| Formula | System | Method | Remark | Result |
|---|---|---|---|---|
| amorphous SiOC (9 at.% C, no H, modeled as Si42C10O64) | reaction Si-O + H2O → Si-OH + H-O of one molecule with one Si-O bond, lowest found in a search over such bonds | rev-vdW-DF2 on r2SCAN+rVV10 geometries | the same calculation in r2SCAN+rVV10 missed its lab check on reaction energies; the glass is a bond-switching model | ΔE_rxn (vs. free molecule + empty glass, negative = favourable) -1.18 eV |
| Al(acac)Cl2* → Al(acac)Cl* + Cl* on the Al/Ni-terminated NiAl(110) surface | acac: acetylacetonate | rev-vdW-DF2 | this method puts whole depositions too far uphill | ΔE_r (each adsorbed species calculated separately) -0.10 eV |